Computed values

Calculations on iridium on the cadmium site (IrCd) in CdTe with r²SCAN+rVV10 with HSE06 band edges (remark: a charge may not be stable) yield a highest stable defect charge state of 2 e.
With RPBE//rev-vdW-DF2, we obtain for cyclo[CH(SiI₃)CHCHCHCH]* → cyclo[CH(SiI₂)CHCHCHCH]* + I* on the Ni/Si-terminated NiSi(010) surface (axes b < a < c) a reaction barrier measured from the adsorbed reactant of 0.63 eV and a transition-state energy relative to the gas-phase reactant of -0.03 eV.
With r²SCAN, we obtain for a lithium interstitial defect (Liᵢ) in rhombohedral LaAlO₃ (remark: a lower state may be missing) an unpaired-spin count for q = +1 of 0.0 and an unpaired-spin count for q = 0 of 1.
With PBE0-D3(BJ)//ωB97X-D3(BJ), we obtain for the gas-phase reaction SiH₂I₂ + CH₃CH(CH₃)OH → SiHI₂OCH(CH₃)₂ + H₂ (remark: the same calculation in ωB97M-V missed its lab check on activation energies) an enthalpy barrier at 298 K with respect to the free reactants on the singlet potential energy surface of 96.2 kJ/mol.
With r²SCAN, we obtain for Fe on Ga's site next to interstitial H in wurtzite GaN [P63mc] (net spin 5 μB at charge +1 and 4 μB at charge 0, in a metastable form at charge 0) (remark: the carrier changes its orbital on the way; from an extrapolated curve; such barriers missed their lab check, and real ones can be far lower) a ΔEb for electron capture, q = +1 (classical, from potential energy curves along the configuration coordinate) of 0.03 eV.
Calculations on the band of the N-H stretch of hydrogen-bonded NH2 bonded to Si (the higher in wavenumber of 2 such; one mode per cell) at the reacting site before the step N-Hf(NH2)(NMe2)2* + NH3 → N-Hf(NH2)2(NMe2)* + HNMe2 (earlier: Hf(NMe2)4 binds at N-H and loses NMe2 as HNMe2, then NH3 replaces the grafted group's NMe2 with NH2, releasing HNMe2) on β-Si₃N₄(0001) (NH₂: 6.0 nm⁻², NH: 6.0 nm⁻²) (supercell cross-section 1.5 nm²) with PBEsol (remark: not checked against measurements; rough, from few k-points) yield a sum of the two in-plane components of the infrared intensity per cell of 380 km/mol.
Calculations on single Pb atom on freestanding monolayer 1H-MoS₂ with a top-and-bottom S pair both substituted by O (at the top of the penetration barrier) with r²SCAN+rVV10 yield a structural deformation energy of the sheet of 7.92 eV.
With r²SCAN+rVV10//rev-vdW-DF2, we obtain for the reaction AlCl* → Al* + Cl* on Al/Rh-terminated RhAl(110) precovered with 4.9 AlCl per nm² (cell cross-section 1.01 nm^2) (remark: the same calculation in rev-vdW-DF2 missed its lab check on clean surfaces' barriers; an adsorbed state may be short-lived; the barrier may be too high, as the path starts above the reactants' lowest state) a reverse Ea relative to isolated adsorbed products of 0.49 eV.
Calculations on the band of the Si-O stretch of OH bonded to Hf and Si (one mode per cell) at the reacting site before the step O-Hf(NEtMe)(OH)2* + H2O → O-Hf(OH)3* + HNEtMe (earlier: Hf(NEtMe)4 binds at O-H and loses NEtMe as HNEtMe, then H2O replaces the grafted group's NEtMe with OH, releasing HNEtMe (twice)) on α-cristobalite SiO2(101) with 4.9 single silanols per nm² (1.6 nm² cell) with PBEsol (remark: not checked against measurements) yield an IIR per cell (E ⊥ surface) of 70 km/mol.
With PBEsol on r²SCAN geometries, we obtain for cadmium on the titanium site (CdTi) in TiB₂ [P6/mmm] (chemical potentials bounded by the elemental phases or spontaneous vacancy formation, competing compounds not considered) (remark: not checked against measurements; may not be converged with the cell's size) a solution energy of Cd under Ti-rich conditions, relative to bulk Cd of 6.89 eV and a solution energy of Cd under B-rich conditions, relative to bulk Cd of 3.50 eV.
Calculations on a freestanding (101) thin film (t = 2.96 nm) of Al₃Hf [I4/mmm] (tI8 D0₂₂ lattice, 33-layer slab cut 0.90 Å above the next Al layer, Al termination top and bottom) with PBEsol on rescaled r²SCAN geometries (remark: partly reconstructed from the ideal cut) yield a density of states at the Fermi level of 0.298 states/(eV atom).
Calculations on the reaction Hf(N(CH₃)₂)4(g) + SiH₂Cl₂(g) → Hf(N(CH₃)₂)3(SiHCl₂)(g) + HN(CH₃)₂(g) with PW6B95-D3(BJ)//ωB97X-D3(BJ) (remark: not checked against measurements) yield an enthalpy of reaction at 298 K of 52.4 kJ/mol.
With PW6B95-D3(BJ)//ωB97X-D3(BJ), we obtain for the gas-phase protonolysis Ir(acac)(CO)₂ + HBr → IrBr(CO)₂ + Hacac (Hacac: acetylacetone (enol), acac: acetylacetonate) (remark: the same calculation in ωB97M-V missed its lab check on transition metals' reaction enthalpies) an enthalpy of reaction at 298 K of 66.0 kJ/mol.
Calculations on the product adduct in the gas-phase ligand-exchange reaction of HfI₄ with Ga(CH₃)₃ to give Hf(CH₃)I₃ and Ga(CH₃)₂I (multiplicity = 1) with PW6B95-D3(BJ)//ωB97X-D3(BJ) (remark: not checked against measurements) yield a H − H(separated reactants) at 298 K of -51.8 kJ/mol.
Calculations on N substituting for the Ge atom at a dangling-bond site (three Ge back bonds) near the GeO₂/Ge(001) interface (at a depth of 1.4 Å in the Ge from interface 2) with HSE06 (remark: one site in one model) yield a total spin moment in charge state 0 of 0.00 Bohr magnetons, a shortest bond length of the N atom, to Ge, charge state 0 of 1.954 Å and an IAO atomic charge of N for the defect in charge state 0 of -0.81 e.
With RPBE//rev-vdW-DF2, we obtain for the reaction Sc(Me-amd)Cp2(g) + SiH3CH3(g) → ScSi(s) + 5/2 CpH(g) + 3/2 HCN(g) + 9/4 H2(g) + 1/4 N2(g) + CH4(g) (Me-amd: N,N'-dimethylacetamidinate) (remark: this method missed its lab check, putting depositions too far uphill) an electronic contribution to the reaction energy of 4.43 eV, a ΔG_rxn (200 °C, each gas at 1 bar) of 0.36 eV, a ΔG_rxn (300 °C, each gas at 1 bar) of -0.37 eV and a ΔG_rxn (400 °C, each gas at 1 bar) of -1.10 eV.
Calculations on the gas-phase dissociative ionization e⁻ + GaH(NMe2)2 → Ga(NMe2)2 + H⁺ + 2 e⁻ with CCSD(T)//ωB97X-D3(BJ) (remark: not checked against measurements) yield an Eth (thermochemical, 0 K) of 17.13 eV.
With rev-vdW-DF2, we obtain for Hf(NH2)CpCl3 adsorbed on Hf/N-terminated HfN(100) a sum of net atomic Bader charges over the adsorbate of -1.03 e, a Δφ on adsorption at 1.54 nm² per adsorbate of -0.03 eV and a highest harmonic vibrational frequency of the adsorbate of 3365 cm^-1.
Calculations on O_P at the P core of the perfect 60° dislocation in InP [F4̄3m] (Burgers vector 1/2⟨110⟩, line along ⟨110⟩, glide plane (111), core structure: glide set, with a 5/7 ring and a single period, one defect per 16.7 Å of line) with HSE06 on r²SCAN geometries (remark: not checked against measurements) yield an equilibrium charge state q at the dislocation core for EF = E_VBM + 63% of Eg of 1 e, a thermodynamically stable defect charge state in bulk, EF at 63% of the band gap above the VBM of 1 e and a +1/0 charge-state transition energy in the bulk crystal, away from the dislocation, referenced to the bulk valence band edge of 1.14 eV.
With rev-vdW-DF2, we obtain for the reaction CO* → C* + O* on Si-terminated NbSi2(10-12) precovered with 11.7 O per nm² (cell cross-section 1.53 nm^2) (remark: the layer has a lower arrangement that the search missed; the surface itself rearranges; may include a further rebuilding of the surface) a C-O bond length in the transition state (breaking bond) of 1.80 Å, a ν‡ (magnitude of the imaginary frequency, fixed slab) of 457 cm^-1, a net adsorbate charge at the transition state from Bader analysis of -2.81 e and a zero-point energy contribution to the forward activation barrier of -0.05 eV.
With r²SCAN on HSE06 geometries, we obtain for Y on Zr's site next to interstitial H in HfZrO4 [Pc] (polar orthorhombic phase, Hf and Zr in alternate (001) planes, charge -1, spin 1/2, about C1 symmetry, nucleus: O with 1 H at 1.01 Å, 2 Hf at 2.11 to 2.25 Å and 1 Y at 2.36 Å, 3.32 Å from the atom with the most spin) (remark: this charge is never the stable one; in a test radical the isotropic part was over 25% off the all-electron value) an a_iso(¹⁷O) of -88.9 MHz and an axial component of the ¹⁷O hyperfine tensor, (A∥ − A_iso)/2 of -11.5 MHz.
Calculations on the removal of one surface atom as RhI3(g) on bare Rh(111) following iodine adsorption, 8.0 × 10¹⁴ cm⁻² I added (0.75 nm^2 surface supercell) with r²SCAN+rVV10 (remark: not checked against measurements; an upper bound; r2SCAN+rVV10's magnetism here may be an artefact) yield an energy required for removal at the least strongly held site found, any ligands being taken from the surface of 4.56 eV.
With RPBE ΔSCF on r²SCAN+rVV10 geometries, we obtain for a C atom (bonded to 3 H and Al, and to Ta of the surface) of intact adsorbed AlMe2(OiPr) on bare, distorted (100) surface of cubic TaN (surface concentration Γ = 0.65 nm⁻²) (remark: its lab check passed, but had no case like this; the thin slab distorts; the surface is metastable, as it has a lower form; the slab is probably too thin, so it may be 0.4 eV off) a C 1s binding energy (referenced to the Fermi level, calibrated to one measured line) of 284.65 eV.
With B3LYP-D4/C-PCM with no outer waters, we obtain for [TiO(C₆H₅NO₂)(H₂O)₄]²⁺(aq) (distorted octahedral, singlet, ligand bound by 1 carboxyl O, protonated at ring N; ligand, in any protonation state: picolinate) an O-H bond distance (most positive H) of 0.972 Å, a zero-point energy correction of 547.9 kJ/mol and a CN(Ti) of 6.